Crystal & Case & Functional & Remark & Result \\
\hline
hydroxylated (0001) surface of α-quartz SiO2 (geminal silanols, 9.7 OH/nm²) & ordered monolayer of the silanetriol C12H28O3Si (O-H* + R-Si(OH)3 → O-Si(OH)2R* + H2O, R = dodecyl) & optB88-vdW on rev-vdW-DF2 geometries & not checked against measurements; the silanes aren't cross-linked; a small difference, which magnifies errors; at one density or more, includes a rearrangement of the surface & reaction energy per added molecule (on going from 3.25 to 4.87 per nm², negative if favourable) -2.4 eV \\
bare Cu(100) & ordered monolayer of the carboxylic acid C12H24O2 (R-COOH → RCOO* + ½ H2, R = undecyl) & rev-vdW-DF2 & not checked against measurements; a small difference, which magnifies errors & reaction energy per added molecule (on going from 3.94 to 4.51 per nm², negative if favourable) -1.8 eV; reaction energy per added molecule (on going from 4.51 to 5.26 per nm², negative if favourable) -1.8 eV \\
amorphous HfO2 film surface with an areal OH density of 6.7/nm² & inhibitor layer of pyrrole (bound by pyrrole + OH* → C4H4N* + H2O), 1.19 nm² cell & HSE06-D3(BJ)//r²SCAN+rVV10 & r2SCAN+rVV10 missed its lab check on layers' densities and losses; one patch of a glass that a learned potential made; the full layer is unfavourable at 200 °C and 100 Pa & reaction energy per added molecule (from 2.5 to 3.3 per nm²) 0.41 eV; reaction energy per added molecule (from 3.3 to 4.2 per nm²) 1.12 eV \\
pristine W(110) & inhibitor layer of N,N-dimethylaniline (bound by PhNMe2 → C8H10N* + ½ H2), 1.48 nm² cell & RPBE//r²SCAN+rVV10 & r2SCAN+rVV10 missed its lab check on layers' densities and losses; its electronic state is in doubt & reaction energy per added molecule (from 2 to 2.7 per nm²) 2.77 eV \\